{"formula": "CH3 adlayer on Si-terminated Mo5Si3(110)", "case": "slab cell with a surface area of 1.01 nm²", "xc": "r2SCAN+rVV10//rev-vdW-DF2", "remark": "not checked against measurements", "ΔE_ads per adsorbate (mean, 10.9 nm^-2, negative = exothermic) [eV]": -1.70}
{"formula": "amorphous WO3 slab with a surface OH density of 4.1 per nm², modeling the native oxide on tungsten", "case": "reaction MoOCl4 → MoOCl3* + Cl*, 10 Pa gas pressure, 1.46 nm² cell", "xc": "transition-state theory on ωB97M-V//r2SCAN+rVV10", "remark": "r2SCAN+rVV10 missed its lab check on sticking probabilities; one patch of a glass that a learned potential made; with estimated vibrations", "log10 of the surface reaction rate constant relative to the adsorbed state, k in s⁻¹, T = 250 °C": 4.0}
{"formula": "oxygen vacancy (V_O) in amorphous indium gallium oxide with In:Ga = 1:5", "case": "mean across samples", "xc": "HISS", "remark": "a learned potential made the glass; not checked against measurements", "long-range migration enthalpy E_m from the ground-state site, q = +2 [eV]": 1.67}
{"formula": "polar orthorhombic HfO2 (space group Pca2_1) with 6.25% of the cations replaced by Al and 6.25% by V", "case": "cell and ions relaxed to zero stress, single Hf28Al2V2O64 SQS cell", "xc": "HSE06", "remark": "not checked against measurements; the polar phase is strongly distorted", "cell length a [angstrom]": 5.338, "b-axis length [angstrom]": 4.971, "c lattice parameter [angstrom]": 5.052}
{"formula": "Ru(CO)2 adsorbed on Ru(10-15)", "xc": "RPBE//rev-vdW-DF2", "remark": "the same calculation in rev-vdW-DF2 missed its lab check", "formation energy relative to Ru(s), CH4(g), H2O(g) and H2(g) [eV]": 2.65}
{"formula": "SiI3* dissociation into SiI2* and I* on the Si-terminated C49-TiSi2(021) surface (a < c < b)", "xc": "rev-vdW-DF2", "remark": "this method missed its lab check; the surface itself rearranges; an adsorbate has partly split; DFT didn't follow the whole path; the saddle is mainly another motion than the bond's breaking", "activation barrier relative to the adsorbed reactant [eV]": 0.02}
{"formula": "amorphous Al2O3 on amorphous SiO2", "case": "Si atom (bonded to 4 O at 1.59 to 1.65 Å; 3.5 Å from the defect's centre; 2.2 Å into the amorphous SiO2 from the interface) at an O vacancy (charge 0; 1.2 Å into the amorphous Al2O3 from the interface) in a stack", "xc": "HSE06", "remark": "one small model of the interface", "IAO atomic charge of silicon in the electronic ground state [e]": 1.83}
{"formula": "adsorbed Ru(C2H5)Cl3 on Al-terminated RuAl(100)", "xc": "optB88-vdW//rev-vdW-DF2", "remark": "the same calculation in rev-vdW-DF2 missed its lab check", "formation energy relative to Ru(s), CH4(g), HCl(g) and H2(g) [eV]": -3.18}